Simulation summary

titanium technetium antimonide (TiTc$_2$Sb) (space group Fm-3m, cubic) | r2SCAN+rVV10 | hyperbolic window width ΔE: 0.00 eV | CIELAB chroma: 5 | lightness L*: 79 | a* (+ red, − green): 1 | color coordinate b*: -5 | lowest principal plasma energy: 4.29 eV
CaMn4Al8 (space group I4/mmm) | r2SCAN | total magnetic moment per atom: 0.00 μB/atom